Computed values

hybrid DFT (HSE06) predicts that NbCu5 [F-43m, no. 216] has a mean density of states in a window of roughly ±0.2 eV centred on EF of 0.339 states/eV per atom.
r2SCAN+SOC predicts that ordered Sn0.375Si0.125Ge0.5 [Cm, no. 8] (under uniaxial strain of +3% in the [001] direction) has a mean density of states in a window of roughly ±0.2 eV centred on EF of 0.082 states/eV per atom.
DFT (PBEsol) predicts that Ti2W [I4/mmm, no. 139] (-3% (001) biaxial strain) has a mean density of states in a window of roughly ±0.2 eV centred on EF of 1.623 states/eV per atom, an average Fermi velocity of 2.883 10⁵ m/s, an E_strain of 21.43 meV atom⁻¹ and a mean in-plane stress (negative in compression) of -7.685 GPa.
hybrid DFT (HSE06) gives MgGa2 [R32, no. 155] a mean density of states in a window of roughly ±0.2 eV centred on EF of 0.347 states/eV per atom.
DFT (PBEsol) predicts that PdPtBr6 [R-3, no. 148] (cell parameters taken from NiPtBr6) (remark: doubtful: a missing or small moment may come from starting with too little spin, or none) has a mean density of states in a window of roughly ±0.2 eV centred on EF of 0.716 states/eV per atom.
WC predicts that LaAuGa2 [R-3m, no. 166] (+3% (0001) biaxial strain) has a mean density of states in a window of roughly ±0.2 eV centred on EF of 0.467 states/eV per atom and an average Fermi velocity of 5.415 10⁵ m/s.
r2SCAN-L predicts that Sc2NiAs [Amm2, no. 38] has a mean density of states in a window of roughly ±0.2 eV centred on EF of 0.582 states/eV per atom and an average Fermi velocity of 2.796 10⁵ m/s.
hybrid DFT (HSE06) predicts that BaCa3Pd [Pm-3m] (remark: doubtful) has a mean density of states in a window of roughly ±0.2 eV centred on EF of 0.643 states/eV per atom.
DFT (r2SCAN) predicts that InPd5As [P4/mmm, no. 123] has a mean density of states in a window of roughly ±0.2 eV centred on EF of 0.158 states/eV per atom.
WC gives WRhAl [P3112, no. 151] a mean density of states in a window of roughly ±0.2 eV centred on EF of 0.592 states/eV per atom.
hybrid DFT (HSE06) predicts that CuAl5 [Pmmm, no. 47] has a mean density of states in a window of roughly ±0.2 eV centred on EF of 0.293 states/eV per atom.
hybrid DFT (HSE06) gives Co2Zn2Ge [P-3m1, no. 164] a mean density of states in a window of roughly ±0.2 eV centred on EF of 0.380 states/eV per atom, a Voigt–Reuss–Hill shear modulus of 58.40 GPa, an E_VRH of 154.4 GPa, a C11 of 245.5 GPa, a C12 of 138.5 GPa and a C13 of 71.13 GPa.